Calculated properties

Within TASK, hydrogen interstitial close to the amorphous Al2O3/amorphous In3GaZn2O8 interface (host a-Al2O3, depth from interface 2: 0.5 Å, bonded neighbors: 1 O at q = +1, 1 In and 1 Zn at q = -1) (remark: one site in one model; a metastable level in HSE06; the same calculation in HSE06 missed its lab check) is found to have a defect level (0/-1) above E_V of a-In3GaZn2O8 of 0.43 eV.

Within HSE, substitutional Al on an In site near the amorphous HfO2/amorphous In3GaZn2O8 interface (distance from interface 1 into the amorphous In3GaZn2O8: 3.3 Å) (remark: one site in one model; a metastable level; the glass itself may hold the carrier; includes a wider rearrangement of the stack; this method missed its lab check) is found to have a defect level (+2/+1) above E_V of a-In3GaZn2O8 of 1.32 eV.